Relaxed structures from a DFT study of an O dangling bond (backed by three Hf) near the interface of amorphous HfO2 on monolayer MoS2

They can include metastable forms and reference structures, such as a clean host or a free molecule. Learned potentials proposed many of the starting structures, and made any amorphous part.

A reaction's end (H10Hf46Mo16O96S32), relaxed in HSE06+D3(BJ):
200
Lattice="12.6898 0 0 0 10.9897 0 0 0 19.6023" pbc="T T T"
S 12.319 9.554 1.55
S 1.208 1.296 1.581
S 4.374 1.3 1.579
S 7.554 1.299 1.578
S 10.729 1.304 1.61
S 2.789 4.034 1.589
S 5.965 4.038 1.575
S 9.155 4.039 1.584
S 12.321 4.038 1.576
S 1.215 6.789 1.558
S 4.368 6.807 1.593
S 7.561 6.788 1.584
S 10.735 6.787 1.557
S 5.96 9.549 1.592
S 2.804 9.554 1.567
S 9.123 9.576 1.608
Mo 2.79 0.385 3.121
Mo 5.963 0.387 3.12
Mo 9.127 0.396 3.137
Mo 12.321 0.373 3.121
Mo 1.21 3.124 3.128
Mo 4.382 3.128 3.119
Mo 7.554 3.134 3.11
Mo 10.738 3.144 3.132
Mo 2.794 5.874 3.11
Mo 5.969 5.875 3.111
Mo 9.145 5.879 3.105
Mo 12.323 5.88 3.1
Mo 1.215 8.623 3.088
Mo 4.379 8.633 3.121
Mo 7.541 8.621 3.115
Mo 10.738 8.624 3.083
S 5.971 4.051 4.645
S 1.218 6.798 4.638
S 4.384 6.792 4.645
S 7.557 6.791 4.644
S 10.728 6.798 4.624
S 2.784 9.534 4.648
S 9.145 9.512 4.619
S 12.327 9.515 4.617
S 1.201 1.285 4.657
S 4.377 1.299 4.658
S 7.535 1.313 4.663
S 10.725 1.303 4.66
S 2.805 4.05 4.657
S 9.138 4.06 4.653
S 12.325 4.072 4.653
S 5.964 9.542 4.665
H 9.041 10.135 6.678
H 11.278 7.461 6.95
H 9.022 3.421 7.128
O 2.495 2.066 7.21
O 12.07 2.598 7.33
O 12.15 7.549 7.346
O 11.915 10.698 7.253
O 9.171 10.804 7.354
Hf 10.736 1.219 7.536
H 6.304 5.453 7.456
O 1.608 4.798 7.607
O 6.732 6.317 7.56
O 3.641 6.652 7.65
O 5.34 3.92 7.805
O 4.317 9.838 7.811
O 8.959 2.841 7.9
O 1.914 9.82 7.946
O 5.187 1.126 8.247
Hf 3.106 0.555 8.304
Hf 1.05 2.89 8.322
Hf 3.605 4.762 8.288
O 11.023 5.04 8.32
Hf 12.668 9.323 8.387
O 7.58 9.012 8.479
Hf 0.11 5.857 8.552
Hf 3.255 8.271 8.616
Hf 6.604 2.628 8.654
Hf 5.993 10.252 8.828
O 1.294 7.561 9.043
O 7.514 0.703 9.243
O 1.07 1.154 9.288
Hf 7.225 7.082 9.254
O 10.482 0.739 9.435
O 9.125 6.457 9.425
O 10.725 8.866 9.397
Hf 9.125 10.082 9.398
O 2.973 3.241 9.582
O 7.512 4.409 9.562
Hf 9.635 4.432 9.59
O 5.316 8.118 9.554
O 0.56 4.288 9.862
O 3.739 5.558 10.177
O 3.184 0.205 10.307
O 0.451 9.751 10.339
O 12.225 6.574 10.442
O 5.98 2.569 10.522
O 11.126 3.217 10.572
O 3.075 8.32 10.728
O 8.478 8.561 10.849
O 5.808 10.59 10.759
Hf 10.243 7.373 10.93
O 8.578 2.667 11.023
O 6.513 6.246 11.069
Hf 1.187 0.557 11.177
Hf 0.889 7.989 11.157
Hf 10.332 1.591 11.315
Hf 4.643 7.016 11.265
O 8.905 10.951 11.306
Hf 7.131 1.085 11.405
O 10.286 5.367 11.364
Hf 3.001 4.01 11.462
Hf 6.892 4.186 11.56
Hf 12.227 4.692 11.616
Hf 4.063 10.231 11.844
O 1.539 5.412 11.956
O 1.828 2.327 12.084
O 11.663 8.294 12.112
O 12.07 0.798 12.19
O 4.943 4.249 12.298
O 5.233 8.622 12.486
O 2.096 10.265 12.458
Hf 8.3 9.328 12.753
O 4.58 0.689 13.001
O 6.917 2.454 13.042
O 9.314 7.428 13
O 1.561 7.901 12.996
O 8.229 4.72 13.057
O 3.804 6.543 13.107
O 7.155 10.896 13.142
O 9.842 1.729 13.298
O 12.349 3.617 13.355
O 9.976 9.864 13.54
O 2.831 4.052 13.678
O 12.238 6.194 13.666
Hf 1.816 6.093 13.962
Hf 11.209 0.399 14.14
Hf 1.361 2.629 14.12
Hf 11.098 7.986 14.052
O 6.083 5.998 14.203
Hf 8.595 3.057 14.291
Hf 5.027 7.752 14.313
Hf 1.635 9.483 14.346
Hf 5.946 0.962 14.39
Hf 4.689 4.519 14.435
Hf 8.118 6.339 14.429
O 7.22 8.353 14.393
O 12.301 9.643 14.492
O 1.754 0.572 14.635
O 3.592 9.126 14.794
O 4.851 2.549 15.121
Hf 11.62 4.821 15.185
O 10.065 6.235 15.16
O 12.493 1.784 15.331
O 0.989 4.587 15.306
O 1.37 7.568 15.332
O 3.496 5.903 15.448
O 7.605 1.779 15.531
O 10.244 3.308 15.451
O 7.889 4.59 15.53
O 5.756 10.353 15.573
O 10.232 0.555 15.827
O 10.106 8.727 15.899
O 2.323 2.624 16.073
O 5.251 7.851 16.375
O 12.071 6.484 16.505
Hf 7.001 8.983 16.506
O 5.349 4.566 16.554
O 7.917 7.056 16.555
O 1.701 9.711 16.598
Hf 1.345 0.76 16.682
Hf 3.872 9.54 16.817
Hf 11.292 2.107 17.032
Hf 4.295 2.465 17.074
O 11.903 4.072 17.154
Hf 10.309 7.162 17.165
Hf 0.94 7.73 17.227
O 3.378 0.576 17.267
Hf 1.292 3.998 17.273
Hf 7.275 5.085 17.345
O 8.164 10.392 17.325
O 12.166 0.18 17.412
Hf 3.865 5.995 17.438
Hf 10.419 10.18 17.374
Hf 7.839 1.511 17.492
O 3.097 7.938 17.795
O 11.863 8.53 17.846
O 5.869 1.534 17.871
O 1.742 5.912 17.85
O 0.64 2.236 18.001
O 3.329 3.994 18.019
O 7.843 3.405 18.099
O 5.539 9.761 18.059
O 9.813 1.305 18.188
O 9.232 5.66 18.198
H 5.666 10.722 18.199
O 5.694 5.989 18.546
H 9.623 4.902 18.637
O 9.618 8.583 18.599
H 7.226 7.9 18.76
H 6.808 8.517 18.886
H 8.704 8.683 18.855
H 5.806 6.489 19.355

A reaction's end (H10Hf46Mo16O96S32), relaxed in HSE06+D3(BJ):
200
Lattice="12.6898 0 0 0 10.9897 0 0 0 19.6023" pbc="T T T"
S 1.203 1.291 1.582
S 4.37 1.295 1.58
S 7.549 1.294 1.579
S 10.725 1.3 1.611
S 2.785 4.029 1.589
S 5.961 4.033 1.576
S 9.151 4.035 1.585
S 12.317 4.033 1.576
S 1.21 6.784 1.558
S 4.363 6.803 1.593
S 7.556 6.783 1.584
S 10.73 6.783 1.558
S 2.8 9.55 1.567
S 5.955 9.545 1.593
S 12.315 9.55 1.55
S 9.118 9.572 1.609
Mo 2.786 0.38 3.121
Mo 5.958 0.383 3.121
Mo 9.123 0.391 3.138
Mo 12.317 0.369 3.122
Mo 1.205 3.119 3.129
Mo 4.378 3.123 3.119
Mo 7.55 3.129 3.11
Mo 10.734 3.14 3.132
Mo 2.79 5.869 3.11
Mo 5.965 5.871 3.111
Mo 9.141 5.875 3.105
Mo 12.319 5.875 3.1
Mo 1.211 8.618 3.088
Mo 4.375 8.629 3.121
Mo 7.537 8.617 3.116
Mo 10.733 8.619 3.083
S 5.967 4.046 4.646
S 1.214 6.793 4.638
S 4.38 6.787 4.645
S 7.552 6.786 4.644
S 10.724 6.794 4.624
S 2.78 9.53 4.648
S 9.14 9.508 4.619
S 12.322 9.511 4.617
S 1.197 1.281 4.658
S 4.373 1.294 4.659
S 7.53 1.309 4.664
S 10.72 1.299 4.66
S 2.801 4.045 4.657
S 9.133 4.056 4.653
S 12.321 4.067 4.654
S 5.96 9.537 4.665
H 9.042 10.133 6.677
H 11.28 7.46 6.949
H 9.023 3.419 7.128
O 2.496 2.064 7.209
O 12.07 2.596 7.33
O 12.151 7.548 7.345
O 11.915 10.696 7.253
O 9.172 10.803 7.354
Hf 10.737 1.218 7.536
H 6.305 5.452 7.456
O 1.609 4.796 7.607
O 6.733 6.316 7.56
O 3.642 6.651 7.65
O 5.34 3.919 7.805
O 4.318 9.837 7.81
O 8.96 2.839 7.9
O 1.914 9.819 7.946
O 5.188 1.125 8.247
Hf 3.107 0.554 8.304
Hf 1.05 2.888 8.322
Hf 3.606 4.761 8.288
O 11.023 5.039 8.32
Hf 12.668 9.321 8.387
O 7.58 9.011 8.479
Hf 0.111 5.856 8.552
Hf 3.256 8.27 8.616
Hf 6.605 2.626 8.654
Hf 5.994 10.25 8.827
O 1.294 7.56 9.043
O 7.514 0.702 9.243
O 1.071 1.152 9.288
Hf 7.226 7.082 9.254
O 10.483 0.737 9.435
O 9.126 6.456 9.425
O 10.726 8.865 9.397
Hf 9.126 10.081 9.398
O 2.973 3.24 9.581
O 7.512 4.408 9.562
Hf 9.636 4.431 9.59
O 5.316 8.117 9.554
O 0.561 4.286 9.862
O 3.74 5.557 10.177
O 3.185 0.204 10.306
O 0.452 9.749 10.338
O 12.225 6.573 10.442
O 5.981 2.568 10.521
O 11.127 3.216 10.572
O 3.076 8.319 10.728
O 8.479 8.56 10.849
O 5.809 10.59 10.759
Hf 10.244 7.372 10.93
O 8.579 2.666 11.023
O 6.513 6.245 11.069
Hf 1.188 0.556 11.177
Hf 0.89 7.987 11.157
Hf 10.333 1.59 11.315
Hf 4.643 7.015 11.265
O 8.906 10.95 11.306
Hf 7.132 1.084 11.405
O 10.287 5.366 11.363
Hf 3.002 4.008 11.461
Hf 6.892 4.185 11.56
Hf 12.228 4.691 11.616
Hf 4.064 10.23 11.844
O 1.54 5.411 11.956
O 1.829 2.326 12.084
O 11.664 8.293 12.112
O 12.071 0.797 12.19
O 4.944 4.248 12.298
O 5.234 8.621 12.486
O 2.097 10.264 12.458
Hf 8.301 9.327 12.753
O 4.581 0.688 13
O 6.917 2.453 13.042
O 9.315 7.426 12.999
O 1.562 7.9 12.996
O 8.23 4.719 13.057
O 3.805 6.542 13.107
O 7.156 10.895 13.142
O 9.843 1.728 13.297
O 12.35 3.616 13.354
O 9.977 9.863 13.539
O 2.832 4.051 13.677
O 12.239 6.193 13.666
Hf 1.817 6.092 13.962
Hf 11.21 0.397 14.14
Hf 1.362 2.628 14.12
Hf 11.099 7.985 14.051
O 6.083 5.998 14.203
Hf 8.596 3.056 14.291
Hf 5.028 7.751 14.313
Hf 1.636 9.482 14.346
Hf 5.946 0.96 14.39
Hf 4.689 4.518 14.435
Hf 8.119 6.338 14.429
O 7.221 8.351 14.393
O 12.302 9.641 14.492
O 1.755 0.571 14.635
O 3.593 9.125 14.794
O 4.851 2.548 15.12
Hf 11.621 4.82 15.184
O 10.066 6.234 15.159
O 12.494 1.783 15.331
O 0.99 4.586 15.305
O 1.371 7.567 15.332
O 3.497 5.902 15.448
O 7.606 1.778 15.53
O 10.245 3.307 15.451
O 7.89 4.589 15.53
O 5.757 10.351 15.572
O 10.233 0.554 15.826
O 10.107 8.726 15.899
O 2.324 2.623 16.073
O 5.252 7.85 16.376
O 12.072 6.484 16.503
Hf 7.001 8.981 16.507
O 5.35 4.565 16.553
O 7.918 7.054 16.554
O 1.702 9.71 16.598
Hf 1.346 0.759 16.682
Hf 3.872 9.538 16.817
Hf 11.293 2.106 17.032
Hf 4.296 2.465 17.073
O 11.904 4.071 17.153
Hf 10.311 7.162 17.164
Hf 0.941 7.729 17.227
O 3.379 0.574 17.266
Hf 1.293 3.997 17.273
Hf 7.277 5.084 17.345
O 8.165 10.391 17.325
O 12.167 0.179 17.412
Hf 3.865 5.994 17.438
Hf 10.42 10.179 17.373
Hf 7.84 1.51 17.492
O 3.098 7.937 17.795
O 11.864 8.53 17.845
O 5.87 1.534 17.871
O 1.743 5.911 17.85
O 0.641 2.235 18.001
O 3.33 3.993 18.019
O 7.844 3.404 18.099
O 5.54 9.761 18.058
O 9.814 1.304 18.188
O 9.234 5.658 18.197
H 5.667 10.722 18.197
O 5.695 5.986 18.546
H 9.625 4.9 18.636
O 9.619 8.582 18.598
H 7.225 7.897 18.76
H 6.808 8.515 18.885
H 8.705 8.68 18.856
H 5.805 6.477 19.362
